Computed values

| formula | space group | case | method | result |
|---|---|---|---|---|
| TiWCo5RuAl4 | Pmmm | - | GGA-PBEsol | density of states within about 0.4 eV of the Fermi level 0.585 states/eV per atom; spin polarisation near the Fermi level 13.95 %; largest spin moment on one atom 0.637 μB |
| Au3BiGaSb | P21/m, no. 11 | lattice fixed to that of Au3InSbBi | HSE | density of states within about 0.4 eV of the Fermi level 0.297 states/eV per atom |
| GeRh2SiSr | Cm, no. 8 | - | r²SCAN | density of states within about 0.4 eV of the Fermi level 0.316 states/eV per atom |
| S6Sc5 | C2/m, no. 12 | - | GGA-PBEsol | density of states within about 0.4 eV of the Fermi level 0.391 states/eV per atom |
| Co2CuW | I4/mmm, no. 139 | 5 GPa | GGA-PBEsol | density of states within about 0.4 eV of the Fermi level 0.640 states/eV per atom |
| TiSn3S4Se4 | Pm | - | vdW-DF-cx | density of states within about 0.4 eV of the Fermi level 0.254 states/eV per atom |
| CoGaRuZr | F-43m, no. 216 | - | OFR2 | density of states within about 0.4 eV of the Fermi level 0.266 states/eV per atom |
| AlMo4TiW2 | R3m, no. 160 | uniaxial [0001] strain of -1% | GGA-PBEsol | density of states within about 0.4 eV of the Fermi level 0.814 states/eV per atom; energy relative to the unstrained cell 1.431 meV/atom; uniaxial stress, positive in tension -2.824 GPa |